Simulation summary

With DFT-r2SCAN, we obtain for a regular Si-O bond near the interface of SiO2 on Si0.75Ge0.25(001) strained to Si (0.6 Å into the Si0.75Ge0.25 from interface 1, total charge 0, reaction: Si-O + H2 → Si-H + H-O) (remark: one path at one site in one model; the reactants have a lower arrangement; not checked against measurements) an activation barrier in the forward direction of 2.35 eV and an energy difference between final and initial states, E_f − E_i of 1.75 eV. Calculations on a Si dangling bond backed by two C and one N near the nitrided SiO₂/4H-SiC(112̄0) interface (0.6 Å into the 4H-SiC from interface 1, total charge 0, reaction: Si-F + H2O → Si-OH + HF) with DFT-r2SCAN (remark: one path at one site in one model; an end point may not be fully relaxed; the reactants have a lower arrangement; not checked against measurements) yield an activation barrier in the forward direction of 1.15 eV and an energy difference between final and initial states, E_f − E_i of 0.74 eV. With DFT-r2SCAN, we obtain for a Si dangling bond (backed by two Si and one O) near the interface of SiO2 on Si(001) under 1.5% biaxial tension (0.7 Å into the Si from interface 2, total charge 0, reaction: Si• + H2 → Si-H + H) (remark: one path at one site in one model; the released atom ends up bonded, not free; the same calculation in HSE06 missed its lab check) an activation barrier in the forward direction of 0.47 eV, an energy of the transition state relative to the final state of 0.56 eV and an energy difference between final and initial states, E_f − E_i of -0.09 eV. Calculations on normal O site near the interface of an amorphous SiO₂ film on amorphous InGaZnO₄ (model 2) (0.5 Å into the amorphous SiO2 from interface 2, total charge +1, reaction: O-H → H on another O, sought towards the channel's middle) with HISS (remark: one path at one site in one model; the start is hardly a minimum; not checked against measurements) yield an activation barrier in the forward direction of 0.00 eV and an energy difference between final and initial states, E_f − E_i of -0.12 eV.